Simulation summary

Compound; Space group; System; Functional; Remark; Result
Sc₃SiSe; P2₁/m; (001) face, 15.1 Å film; DFT (r2SCAN); -; density of states within about 0.2 eV of the Fermi level 0.616 states/eV per atom
NiFe₂Mn; P3m1; (112̄0) face, 6.1 Å film; DFT (r2SCAN); -; "density of states within about 0.2 eV of the Fermi level 0.708 states/eV per atom; spin polarisation near the Fermi level -58.62 %; largest spin moment on one atom 4.202 μB"
Sn₂Al₃CoZr₃; P6̄2m; (101̄0) face, 18.1 Å film; HSEsol; -; "density of states within about 0.2 eV of the Fermi level 0.291 states/eV per atom; spin polarisation near the Fermi level 9.46 %; largest spin moment on one atom 1.432 μB"
Ni₅Si; P6̄2m; (101̄0) face, 14.7 Å film; r2SCAN+rVV10; -; density of states within about 0.2 eV of the Fermi level 1.475 states/eV per atom
ZrNbN; P4/nmm; -; r2SCAN+rVV10; -; density of states within about 0.2 eV of the Fermi level 0.472 states/eV per atom
NiAs-type NiPo; -; (101̄0) face, 7.2 Å film; DFT (r2SCAN); doubtful; density of states within about 0.2 eV of the Fermi level 0.689 states/eV per atom
Cr; Im-3m; (311) surface, 5.5 Å film; hybrid DFT (HSE06); -; density of states within about 0.2 eV of the Fermi level 0.597 states/eV per atom
Nb₂Se; C2/m; (100) face, 20.8 Å film; r2SCAN+SOC; -; density of states within about 0.2 eV of the Fermi level 0.528 states/eV per atom
Zn₄Rh₂Mg₃; C2/m; (100) face, 8.3 Å film; v2-sregTM; -; density of states within about 0.2 eV of the Fermi level 0.342 states/eV per atom
Au₄HfSc; C2/m; (010) face, 5.3 Å film; HSE12s; -; density of states within about 0.2 eV of the Fermi level 0.602 states/eV per atom
BaTiH4; R-3m; (11-20) surface, 6.9 Å film; hybrid DFT (HSE06); -; density of states within about 0.2 eV of the Fermi level 0.200 states/eV per atom
TaZrSi; -; (001)-oriented film, about 7 Å thick (on the ordered crystal's own axes), with Hf for the outermost Zr; hybrid DFT (HSE06); -; density of states within about 0.2 eV of the Fermi level 0.439 states/eV per atom
NbTiSi; P6̄2m; -; mBEEF; -; density of states within about 0.2 eV of the Fermi level 0.747 states/eV per atom
Hf₃Sb; I4̄; (110) face, 15.7 Å film; HSE03; -; density of states within about 0.2 eV of the Fermi level 0.651 states/eV per atom
Ga₂Zn₂Ca₂Sr; R3̄m; (112̄0) face, 11.2 Å film; DFT (LDA); -; density of states within about 0.2 eV of the Fermi level 0.521 states/eV per atom
ScYSb₂; Pmmn; (010) face, 12.0 Å film; hybrid DFT (HSE06); -; density of states within about 0.2 eV of the Fermi level 0.069 states/eV per atom
Sc4PdCu2Ga; R-3m; (10-10) surface, 4.0 Å film; DFT-PBEsol; -; density of states within about 0.2 eV of the Fermi level 1.123 states/eV per atom
Ir₃Ru; P6₃/mmc; -; SG4; -; density of states within about 0.2 eV of the Fermi level 1.092 states/eV per atom
SnNiCuAg; P2₁/m; -; DFT-PBEsol; -; density of states within about 0.2 eV of the Fermi level 0.402 states/eV per atom
BiRh₆Mg₅; Cmmm; (010) face, 13.2 Å film; hybrid DFT (HSE06); -; density of states within about 0.2 eV of the Fermi level 0.310 states/eV per atom
Al₃Fe₄; -; (001)-oriented film, about 10 Å thick ({100} on the underlying cubic axes), with Ga for the outermost Al; WC; -; "density of states within about 0.2 eV of the Fermi level 0.687 states/eV per atom; spin polarisation near the Fermi level -18.17 %; largest spin moment on one atom 2.143 μB"
Pd2Al; Pnma; (001) surface, 3.9 Å film; DFT (LDA); doubtful; density of states within about 0.2 eV of the Fermi level 0.516 states/eV per atom
TiSTe; R3̄m; ultrathin sheet, 1 layer; r2SCAN+D3(BJ); -; density of states within about 0.2 eV of the Fermi level 0.458 states/eV per atom
Mg5In4Al; P4/mmm; (110) surface, 9.0 Å film; DFT-PBEsol; -; density of states within about 0.2 eV of the Fermi level 0.459 states/eV per atom
Sn₃FeCa; I4mm; (100) face, 4.7 Å film; SCAN+rVV10; -; "density of states within about 0.2 eV of the Fermi level 0.645 states/eV per atom; spin polarisation near the Fermi level 0.37 %; largest spin moment on one atom 2.607 μB"
Zn₄Cu₂Y₃; C2/m; -; r2SCAN+SOC; -; density of states within about 0.2 eV of the Fermi level 0.750 states/eV per atom
SnTa; P2₁3; (001) face, 13.5 Å film; r2SCAN+SOC; -; density of states within about 0.2 eV of the Fermi level 0.443 states/eV per atom
MnCoPt2Ni2; P2/m; (001) surface, 12.7 Å film; DFT (LDA); -; "density of states within about 0.2 eV of the Fermi level 1.302 states/eV per atom; spin polarisation near the Fermi level -4.25 %; largest spin moment on one atom 3.218 μB"
SnTiZr; P4/nmm; (001) face, 7.7 Å film; DFT-PBEsol; -; density of states within about 0.2 eV of the Fermi level 0.763 states/eV per atom
Al₂Au₂Sr; -; (100)-oriented film, about 9 Å thick (on the ordered crystal's own axes), with In for the outermost Al; DFT (r2SCAN); -; density of states within about 0.2 eV of the Fermi level 0.547 states/eV per atom
NaZr2AsTe2; R-3m; (11-20) surface, 5.9 Å film; rMS-RPBEl; -; density of states within about 0.2 eV of the Fermi level 0.350 states/eV per atom
Hf2ZrIrN; Cmcm; (110) surface, 12.4 Å film; DFT-PBEsol; -; density of states within about 0.2 eV of the Fermi level 0.632 states/eV per atom